DFT results

Crystal & Symmetry & Case & Functional & Volume [Å³/atom] \\
\hline
IrV$_{3}$O$_{6}$ & R3m, #160 & - & PBE & 21.1 \\
GeSiO$_{4}$ & P$\bar{4}$m2, #115 & under 5 GPa & PBEsol & 10.0 \\